First-principles data

r2SCAN meta-GGA run on ScZrFeRu (space group F-43m) finished: mean Bader charge on scandium atoms = 1.47 e, mean Bader charge on zirconium atoms = 1.37 e, mean Bader charge on iron atoms = -1.01 e, mean Bader charge on ruthenium atoms = -1.83 e
r2SCAN meta-GGA run on ThPSe (space group P4/nmm) finished: mean Bader charge on thorium atoms = 2.10 e, mean Bader charge on phosphorus atoms = -0.91 e, mean Bader charge on selenium atoms = -1.19 e
r2SCAN meta-GGA run on Ti4NbIr5 (space group P4/mmm) finished: mean Bader charge on titanium atoms = 1.55 e, mean Bader charge on niobium atoms = 1.20 e, mean Bader charge on iridium atoms = -1.48 e
r2SCAN meta-GGA run on Hf4Ni2S (space group C2/m) finished: mean Bader charge on hafnium atoms = 1.28 e, mean Bader charge on nickel atoms = -1.71 e, mean Bader charge on sulfur atoms = -1.71 e
r²SCAN+U run on Pb2Cu(AsO4)2 (space group C2/m) finished: mean Bader charge on lead atoms = 1.51 e, mean Bader charge on copper atoms = 1.25 e, mean Bader charge on arsenic atoms = 2.78 e, mean Bader charge on oxygen atoms = -1.23 e
r2SCAN meta-GGA run on Mg8In3 (space group P-1) finished: mean Bader charge on magnesium atoms = 1.31 e, mean Bader charge on indium atoms = -3.48 e
r2SCAN meta-GGA run on WPd4Cu (space group Pmmm) finished: mean Bader charge on tungsten atoms = 0.97 e, mean Bader charge on palladium atoms = -0.30 e, mean Bader charge on copper atoms = 0.24 e
r2SCAN meta-GGA run on wurtzite BP (space group P63mc) finished: mean Bader charge on boron atoms = 0.63 e, mean Bader charge on phosphorus atoms = -0.63 e